Computed values

YbGa5 (I4/mmm, tetragonal) was studied in r2SCAN+rVV10, where its theoretical VBM–CBM gap equals 0.0 eV.